A surface N atom (bonded to 5 Ti, and to Ti of the adsorbate; 0.1 Å above the adsorbate-free surface's top heavy atom) beside intact adsorbed TiCl4 on bare TiN(100) (coverage 0.86 per nm²) was studied in r²SCAN+rVV10, where its min. N-Ti bond distance equals 2.05 angstrom, its maximum bond distance r_max(N–Ti) equals 2.19 angstrom and its d(N–Ti_ads) equals 1.95 angstrom.